DFT results

Sc₂Sr₂O₅ (Pbam) was studied in hybrid DFT (HSE06), where its computed VBM–CBM gap equals 4.34 eV.
Within DFT (r2SCAN), the (100) surface plane of Ta₃Zr₂Si₄ (P2₁/c) is found to have an E_vac − EF of 4.67 eV.
The (013) surface of Ca2Cu2Ga (Immm) was studied in DFT (r2SCAN), where its E_vac − EF equals 3.28 eV.
The (102) surface of MgGa2SnAs4 (I-4) was studied in DFT (r2SCAN), where its surface energy per unit area equals 0.67 J m⁻².
SrSb₂ (P2₁/m) was studied in r2SCAN+rVV10, where its bulk modulus B equals 37 GPa.
Within DFT (r2SCAN), a dilute Y dopant in Ti₂CN (R3̄m) is found to have an enthalpy of solution of Y of 0.25 eV, a solution enthalpy ΔH_sol of Y at the solid solubility limit of 2.28 eV and a V(cell with one Y solute) − V(pristine cell) of 10.3 Å3.
Within r2SCAN+rVV10, a neutral Te vacancy in Ag2GeTe3 (Imm2) (Te-rich) is found to have an E_f of 1.32 eV.
A neutral missing O atom in RuZnLaSrO₆ (P2₁) was studied in DFT (r2SCAN), where its change in total supercell magnetisation on introducing a vacancy equals 0.27 μ_B.
Within DFT (r2SCAN), TaZr₂C₃ (Pnma) is found to have a bulk modulus B of 265 GPa.
Within DFT (r2SCAN), Mn₄TcGe₃ (P3̄1m) is found to have a mass per unit volume of 7.60 g/cm³, a formation energy ΔEcp relative to the most competing phases of -6 meV/atom, an atomisation energy per atom of 4.06 eV per atom and a density of states at the Fermi level of 0.36 per eV per atom.
The (102) surface plane of LaAsTe (Pnma) was studied in DFT (r2SCAN), where its surface energy per unit area equals 0.69 J m⁻².
Within DFT (r2SCAN), the (110) surface plane of Al₄Ta₂Zr (I4/mmm) is found to have a surface energy per unit area of 2.12 J m⁻².
AlCuP₂S₆ (P2₁/c) was studied in r2SCAN+D4, where its E_exf equals 16.3 meV Å⁻².
Mo₄Ba₇O₁₉ (C2/m) was studied in DFT (r2SCAN), where its mass per unit volume equals 6.16 g/cm³, its formation energy ΔEcp relative to the most competing phases equals 4 meV/atom and its atomisation energy per atom equals 5.83 eV per atom.
HfTeSe₄ (P2/m) was studied in optB86b-vdW, where its sliding barrier ΔE_slide equals 2.12 meV Å⁻² and its sliding energy barrier (higher value if there are two interlayer gaps) equals 2.12 meV Å⁻².
Within DFT (r2SCAN), the (110) surface plane of GaMg₂AgSe₄ (I4̄2m) (atoms: as cut, against: ZnSe) (remark: from the mean of two faces 1.0 eV apart) is found to have a depth of the valence band maximum below the vacuum level in semilocal DFT of 5.41 eV and a χ (semilocal DFT) of 3.42 eV.
Ga₄Sr₃O₉ (R32) was studied in DFT (r2SCAN), where its magnetic moment per atom equals 0.00 μB/atom.
Within r2SCAN+rVV10, CuSiSbTe (R3m) is found to have a formation energy of 0.02 eV per atom.
The (10-14) surface of ZrNbC2 (R-3m) was studied in learned potential, on a structure that it relaxed and DFT didn't, where its CO adsorption energy E_ads by machine-learned force field (MLFF-optimised geometry, not re-optimised with DFT) equals -0.62 eV.
Ga₃Ca₂ (Fdd2) was studied in BEEF-vdW, where its magnetic moment per atom equals 0.00 μB/atom.
TbB12 (Fm-3m) was studied in DFT (r2SCAN), where its G-modulus equals 214 GPa and its E-modulus equals 487 GPa.
Within an optimally tuned hybrid (PBE-based), Lu₄Ba₃O₉ (R3) is found to have a tuned short-range Hartree–Fock exchange fraction of 25.7 % and a quadratic spread of the Wannier function used to tune the functional of 1.66 Å².
The (202̄1) surface plane of α-Mg was studied in r2SCAN+rVV10, where its E_vac − EF equals 3.78 eV. In the lab, Mg (P63/mmc) shows a work function of 3.65 eV (polycrystal, preferred literature value).
The (0001) surface plane of Ra₃Sb₂O₈ (R3̄m) was studied in DFT (r2SCAN), where its ionization potential (IP) equals 4.88 eV.